Computed values

Crystal & Theory & Remark & Result \\
\hline
Cu$_2$GeTe$_3$(121) [Imm2] contact on FeP$_2$(001) [Pnnm] & r2SCAN+rVV10 with HSE06 band edges & this method failed a lab check: a barrier's change between two metals on one substrate & electron Schottky barrier 0.59 eV; hole Schottky barrier 1.02 eV \\
Sb(0001) on C(110) (diamond structure) & r2SCAN+rVV10 with HSE06 band edges & - & electron Schottky barrier 3.96 eV \\
ZrNi2Ga on AlSb(001) & r2SCAN with HSE06 band edges & this method failed its lab check & electron Schottky barrier 0.84 eV; hole Schottky barrier 0.73 eV \\
PdGa(100) [P2$_1$3] contact on K$_2$S$_3$(100) [Cmc2$_1$] & r2SCAN+rVV10 with HSE06 band edges & this method failed a lab check: a barrier's change between two metals on one substrate & electron Schottky barrier 1.12 eV; hole Schottky barrier 1.24 eV \\
TiB$_2$(0001) [P6/mmm] contact on ZnSiAs$_2$(110) [I$\bar{4}$2d] & r2SCAN+rVV10 with HSE06 band edges & this method failed a lab check: a barrier's change between two metals on one substrate & electron Schottky barrier 0.82 eV; hole Schottky barrier 0.87 eV \\
InAlAs$_2$(110) with a Ta$_3$B$_4$ overlayer & r2SCAN with HSE06 band edges & this method failed its lab check & electron Schottky barrier 0.27 eV; hole Schottky barrier 1.09 eV \\
Pt(111) on MgTiO$_3$(0001) (ilmenite structure) & r2SCAN+rVV10 with HSE06 band edges & - & electron Schottky barrier 3.20 eV \\
Ca on GaSb(001) & r2SCAN with HSE06 band edges & this method failed a lab check: a barrier's change between two contacts on one III–V crystal; this method failed a lab check: a barrier's change between two nitrides or other such compounds on Si or Ge & electron Schottky barrier -0.21 eV; hole Schottky barrier 0.75 eV \\
AlAs(110) with a TiAl overlayer & r2SCAN with HSE06 band edges & this method failed a lab check: a barrier's change between two contacts on one III–V crystal; this method failed a lab check: a barrier's change between two nitrides or other such compounds on Si or Ge & electron Schottky barrier 0.57 eV; hole Schottky barrier 1.42 eV \\
H-terminated diamond(001) with a TiRu overlayer & r2SCAN with HSE06 band edges & this method failed its lab check & electron Schottky barrier 4.87 eV; hole Schottky barrier 0.43 eV \\
SiGe(110) with an AgZn overlayer & r2SCAN with HSE06 band edges & this method failed its lab check & electron Schottky barrier 0.84 eV; hole Schottky barrier 0.19 eV \\
W(110) on HfSiO$_4$(101) (zircon structure) & r2SCAN+rVV10 with HSE06 band edges & - & electron Schottky barrier 2.94 eV \\
Zr$_5$Ge$_3$(0001) [P6$_3$/mcm] contact on As$_2$Te$_3$(001) [C2/m] & r2SCAN+rVV10 with HSE06 band edges & this method failed a lab check: a barrier's change between two metals on one substrate & electron Schottky barrier 0.23 eV; hole Schottky barrier 0.43 eV \\
P63/mmc Hf(0001) on F-43m SiGe(110) & r2SCAN+rVV10 with HSE06 band edges & this method failed a lab check: a barrier's change between two metals on one substrate & electron Schottky barrier 0.61 eV; hole Schottky barrier 0.40 eV \\
Ni(100) [Fm$\bar{3}$m] contact on GeAsSe(001) [Pnna] & r2SCAN+rVV10 with HSE06 band edges & this method failed a lab check: a barrier's change between two metals on one substrate & electron Schottky barrier 1.26 eV; hole Schottky barrier 1.01 eV \\
Ge(110) with an YCu$_5$ overlayer & r2SCAN with HSE06 band edges & this method failed its lab check & electron Schottky barrier 0.38 eV; hole Schottky barrier 0.27 eV \\
Si(001) with a C$_{49}$-TiSi$_2$ overlayer, with segregated Te & r2SCAN with HSE06 band edges & this method failed its lab check & electron Schottky barrier 0.62 eV; hole Schottky barrier 0.50 eV \\
CoAl(110) on LaScO$_3$(001) (orthorhombic perovskite structure) & r2SCAN+rVV10 with HSE06 band edges & - & electron Schottky barrier 2.42 eV \\
Ag$_2$F(10$\bar{1}$0) [P$\bar{3}$m1] contact on ZnGa$_2$O$_4$(100) [Fd$\bar{3}$m] & r2SCAN+rVV10 with HSE06 band edges & this method failed a lab check: a barrier's change between two metals on one substrate & electron Schottky barrier 2.04 eV; hole Schottky barrier 2.38 eV \\
Si(110) with a TaNi$_2$ overlayer & r2SCAN with HSE06 band edges & this method failed its lab check & electron Schottky barrier 0.46 eV; hole Schottky barrier 0.66 eV \\
Ge(111) with a LaC$_2$ overlayer & r2SCAN with HSE06 band edges & this method failed its lab check & electron Schottky barrier 0.38 eV; hole Schottky barrier 0.28 eV \\
NbAu$_2$(10$\bar{1}$0) [P6/mmm] contact on SrAl$_4$O$_7$(100) [C2/c] & r2SCAN+rVV10 with HSE06 band edges & this method failed a lab check: a barrier's change between two metals on one substrate & electron Schottky barrier 0.93 eV; hole Schottky barrier 4.66 eV \\
monolayer Sb2Te3 on Sb(0001) & r2SCAN+rVV10 with HSE06 band edges & this method failed a lab check: a barrier's change between two contacts, against spectra & electron Schottky barrier -0.24 eV; hole Schottky barrier 0.974 eV \\
AlP(110) with a CuS$_2$ overlayer & r2SCAN with HSE06 band edges & this method failed its lab check & electron Schottky barrier 0.05 eV; hole Schottky barrier 2.21 eV \\